Q: What does r2SCAN+rVV10 give for Cs₂TlRhBr₆ [#225]?
A: The Cs 5p PDOS per atom integrated over occupied states is 6.0, the VBM-referenced center of mass of the occupied Cs 5p partial DOS is -7.13 eV, the Tl 6s PDOS per atom integrated over occupied states is 1.8, the VBM-referenced center of mass of the occupied Tl 6s partial DOS is -3.83 eV, the Tl 6p PDOS per atom integrated over occupied states is 1.0 and the Rh 4d PDOS per atom integrated over occupied states is 7.8.

Task: estimate the DFT (r2SCAN) result for RhAu₂Sn₄ [#12].
Answer: reflectivity for light of wavelength 450 nm 64 %, reflectivity for light of wavelength 550 nm 63 %, reflectivity for light of wavelength 633 nm 62 % and reflectivity for light of wavelength 650 nm 62 %

Q: What does DFT (r2SCAN) give for Bi₂O₂(SO₄) [#15]?
A: The Bi 6s PDOS per atom integrated over occupied states is 1.8, the VBM-referenced center of mass of the occupied Bi 6s partial DOS is -8.24 eV, the Bi 6p PDOS per atom integrated over occupied states is 1.2, the VBM-referenced center of mass of the occupied Bi 6p partial DOS is -3.82 eV, the S 3p PDOS per atom integrated over occupied states is 1.2 and the VBM-referenced center of mass of the occupied S 3p partial DOS is -6.82 eV.

Q: What does DFT (r2SCAN) give for PtCuZn₂ [#139]?
A: The Pt-5d N(EF) per eV per Pt atom is 0.21, the Cu-3d N(EF) per eV per Cu atom is 0.12 and the Zn-3d N(EF) per eV per Zn atom is 0.007.

Task: estimate the r2SCAN+U+rVV10 shifted to the HSE06 gap result for Rb₄Mn₃SnCl₁₂ [#229].
Answer: refractive index in the long-wavelength limit 1.82, electronic part of the relative permittivity (εel) 3.31, n(589 nm) 1.87, Abbe number (νd) 22, direct absorption edge (α = 1 μm⁻¹) 3.83 eV and theoretical optical absorption onset relative to Eg 0.13 eV

Task: estimate the r2SCAN+rVV10 result for Cs₂UNp₂Se₆ [#12].
Answer: energy above the hull (EAH) 0.0 meV atom⁻¹, E_coh per atom 4.79 eV/atom, theoretical density 6.07 g/cm^3 and spin-orbit-corrected formation energy per atom -1.700 eV/atom

Task: estimate the r2SCAN+rVV10 result for AgTa2S4 [P3m1].
Answer: shear modulus G 34.5 GPa, elastic modulus 88.6 GPa, Poisson's ratio σ 0.28, theoretical density 7.61 g/cm^3, bulk modulus (K) 64.1 GPa and AU 4.0

Q: What does r2SCAN+rVV10 shifted to the HSE06 gap give for NaAgS₅ [#13]?
A: The nb(589 nm) is 2.22, the refractive index at 589 nm in a direction 11° from the a axis is 2.31 and the refractive index at 589 nm at 44° to the c axis is 2.67.

Task: estimate the DFT (r2SCAN) result for LuTaO₄ [#88].
Answer: heat of formation -3.51 eV/atom

Task: estimate the r2SCAN+rVV10 shifted to the HSE06 gap result for ZrHTeI [#160].
Answer: theoretical optical absorption onset relative to Eg 0.54 eV, direct absorption edge (α = 10 μm⁻¹) 2.42 eV, α_dir(589 nm) 0.00 per μm and theoretical maximum power conversion efficiency of a 0.5 μm thick solar cell from direct absorption 10.8 %

Task: estimate the DFT (r2SCAN) result for LiPuHfS₄ [#74].
Answer: electron effective mass mn* (density of states) 0.25 m0, effective conduction band density of states (300 K) 3.2e+18 cm^-3, energy difference from the first conduction band to the next with the same spin 0.16 eV, separation between the spin-up and spin-down conduction band minima 0.19 eV, effective hole mass 5.9 m0 and DOS effective mass m*_DOS (holes) 2.1 m0

Task: estimate the DFT (r2SCAN) result for TiAu₂Zn [#123].
Answer: mean atomic volume 16.3 Å³/atom

Task: estimate the DFT (r2SCAN) result for Sr₂Au₄Zn₂Ga [#139].
Answer: absorption cross section per particle volume (C_abs/V) for a small sphere immersed in water, 400 to 700 nm 24 μm²/μm³ and absorption cross section per particle volume (C_abs/V) for a small sphere immersed in water, 700 to 1350 nm 4.0 μm²/μm³

Q: What does DFT (r2SCAN) give for NaPO3 [Pnma]?
A: The VB1–VB2 splitting is 0.00 eV.

Task: estimate the r2SCAN+rVV10 result for Ca₂PbSnTe₄ [#139].
Answer: CBM effective mass 0.17 m0

Task: estimate the DFT (r2SCAN) result for CaEu2V2O8 [R-3m].
Answer: net magnetic moment μ 1.08 μB per atom

Task: estimate the DFT (r2SCAN) result for SrHfF₆ [#67].
Answer: nearest-neighbour Hf–F distance 2.02 angstrom and nearest-neighbour Sr–F distance 2.47 angstrom

Q: What does r2SCAN+rVV10 give for C₄H₆NiS₆ [#14]?
A: The CBM effective mass is 3.10 m0.

Q: What does r2SCAN+rVV10 give for C4H3BrN2 [P21/c]?
A: The average partial charge on carbon by Bader partitioning is 0.56 e, the average partial charge on hydrogen by Bader partitioning is 0.11 e, the average partial charge on nitrogen by Bader partitioning is -1.28 e and the average partial charge on bromine by Bader partitioning is -0.01 e.

Task: estimate the r2SCAN+rVV10 result for Cs₄PtH₆ [#229].
Answer: Cs 5p PDOS per atom integrated over occupied states 6.0, centre of gravity of the occupied Cs 5p states with respect to the Fermi energy -10.85 eV, Pt 5d PDOS per atom integrated over occupied states 8.8, centre of gravity of the occupied Pt 5d states with respect to the Fermi energy -5.44 eV, H 1s PDOS per atom integrated over occupied states 1.3 and centre of gravity of the occupied H 1s states with respect to the Fermi energy -5.13 eV

Task: estimate the DFT (r2SCAN) result for Sc₃Cu [#71].
Answer: perceptual lightness L* 75, CIE 1976 a* coordinate -4, CIELAB b* 4 and chroma (C*ab) 6

Q: What does r2SCAN+rVV10 give for La3SnO [Cmmm]?
A: The heat of formation is -1.67 eV/atom.

Q: What does r2SCAN+rVV10 give for TaPtTe₂ [#14]?
A: The nearest-neighbour Pt–Te distance is 2.62 angstrom and the nearest-neighbour Ta–Te distance is 2.80 angstrom.

Task: estimate the DFT (r2SCAN) result for the 99Ru Mössbauer resonance in La₃RuSi₃ [#12].
Answer: ruthenium isomer shift referenced to metallic ruthenium -0.31 mm/s, nuclear quadrupole coupling constant of ruthenium -0.28 mm/s, ruthenium electric field gradient (Vzz) -3.59 ×10²¹ V/m² and EFG asymmetry (Ru) 0.63

Task: estimate the DFT (r2SCAN) result for Ta₈Nb₂Al [#2].
Answer: mean atomic volume 17.8 Å³/atom

Q: What does DFT (r2SCAN) give for BaLaPd2Zn2 [P-3m1]?
A: The stiffness matrix element C11 is 81.0 GPa, the stiffness matrix element C12 is 69.0 GPa, the stiffness matrix element C13 is 42.3 GPa, the stiffness matrix element C33 is 63.4 GPa, the stiffness matrix element C44 is 15.4 GPa and the stiffness matrix element C14 is 0.0 GPa.

Q: What does r2SCAN+rVV10 give for TiSnSe₄ [#10]?
A: The electronic density of states at the Fermi level N(EF) is 0.27 per eV per atom.

Q: What does DFT (r2SCAN) give for W₅Al [#65]?
A: The perceptual lightness L* is 81, the CIE 1976 a* coordinate is 1, the CIELAB b* is 1 and the chroma (C*ab) is 2.

Q: What does DFT (r2SCAN) give for Sc₄NSe₂S [#10]?
A: The shear modulus G is 74.7 GPa, the elastic modulus is 182 GPa, the Poisson's ratio σ is 0.22, the theoretical density is 4.60 g/cm^3, the bulk modulus (K) is 109 GPa and the AU is 0.19.

Task: estimate the DFT (r2SCAN) result for ScCu₄Ag [#216].
Answer: Sc 3d PDOS per atom integrated over occupied states 2.0, centre of gravity of the occupied Sc 3d states with respect to the Fermi energy -2.27 eV, Cu 3d PDOS per atom integrated over occupied states 9.8, centre of gravity of the occupied Cu 3d states with respect to the Fermi energy -3.13 eV, Ag 4d PDOS per atom integrated over occupied states 9.8 and centre of gravity of the occupied Ag 4d states with respect to the Fermi energy -5.15 eV

Q: What does DFT (r2SCAN) give for RuIrP [#216]?
A: The ωp is 8.19 eV, the vF,rms is 6.72 ×10⁵ m/s and the resistivity–mean free path product (ρλ) is 5.39 ×10⁻¹⁶ Ω m².

Q: What does hybrid DFT (HSE06) give for Ag2MnGeSe4 [Pmn21]?
A: The theoretical minimum vertical gap between the valence and conduction bands is 1.36 eV.